{"formula": "Li2CuSb", "sg": "F-43m", "xc": "HSE06 with spin-orbit coupling", "theoretical bandgap energy [eV]": 0.7}
{"formula": "rhombohedral Ge2Te3", "sg": "R3", "xc": "DFT-HSE06", "theoretical bandgap energy [eV]": 2.2}